DFT results

compound & symmetry & case & theory & remark & V/N [Å^3/atom] \\
\hline
ZrSi$_{2}$CGe$_{2}$ & Imm2, orthorhombic & -1.5% biaxial strain in the (100) plane & PET-OMat-S (machine-learned potential) & - & 18.7 \\
CdRhNiIn & F$\bar{4}$3m, cubic & - & r²SCAN & - & 15.7 \\
Cd$_{2}$Ni$_{3}$Si & R$\bar{3}$m, rhombohedral & - & GGA-PBEsol & - & 13.3 \\
Al$_{2}$B$_{4}$As$_{5}$P & Cm, monoclinic & - & GGA-PBEsol & doubtful: it relaxed to a cell whose proportions differ from the given one's by over 8% & 16.0 \\